(Ga2Al)≡N• dangling bond near the Si3N4/polar Al0.25Ga0.75N interfaces, 1.0 Å deep in Al0.25Ga0.75N, interface 2, N-face (000-1) Al0.25Ga0.75N/Si3N4 | HISS (remark: one site in one model; shallow levels aren't counted; the defect moves or rebonds away from this site) | stable charge with the Fermi level at the VBM of Al0.25Ga0.75N: 1 e | stable charge with the Fermi level at the CBM of Al0.25Ga0.75N: -1 e
oxygen vacancy (V_O) in the vicinity of the Al2O3/Al0.25Ga0.75N(0001) interface, interface 2 between Al0.25Ga0.75N (N face, (000-1)) and amorphous Al2O3, 2.9 Å into the Al2O3, 3 Al nearest neighbours | HISS (remark: one site in one model; shallow levels aren't counted; includes a wider rearrangement of the stack; a lower structure may be missing) | stable charge with the Fermi level at the VBM of Al0.25Ga0.75N: 2 e | stable charge with the Fermi level at the CBM of Al0.25Ga0.75N: 0.00 e